First-principles data

r2SCAN+rVV10 gives the reaction O-H* + AlHMe2 → O-AlHMe* + CH4 (AlHMe2 = hydridodimethylaluminium) on SiOCH model surface of methylated a-SiO₂ (2.8 Si-CH₃/nm², 1.4 OH/nm²) (surface cell area 1.45 nm²) (remark: one patch of a glass that a learned potential made; the slab may have a lower form) a dTS(H–C) of the bond formed in the reaction of 1.57 angstrom, a dTS(Al–O) of the bond formed in the reaction of 1.91 angstrom, a dTS(O–H) of the bond cleaved in the reaction of 1.13 angstrom, a dTS(Al–C) of the bond cleaved in the reaction of 2.09 angstrom and a lower bound on the imaginary frequency of the transition state of 874 cm⁻¹.
r2SCAN+rVV10 gives the reaction N-H* + AlEt3 → N-AlEt2* + C2H6 (AlEt3 = triethylaluminium) on amorphous Si₃N₄ with surface densities of 4.3 NH₂ and 4.3 NH per nm² (surface cell area 1.16 nm²) (remark: one patch of a glass that a learned potential made; the slab has a lower form) a dTS(H–C) of the bond formed in the reaction of 1.46 angstrom, a dTS(Al–N) of the bond formed in the reaction of 1.86 angstrom, a dTS(N–H) of the bond cleaved in the reaction of 1.27 angstrom, a dTS(Al–C) of the bond cleaved in the reaction of 2.19 angstrom, a lower bound on the imaginary frequency of the transition state of 1019 cm⁻¹ and a zero-point vibrational energy (ZPVE) correction to the transition-state energy vs separated reactants of -0.01 eV.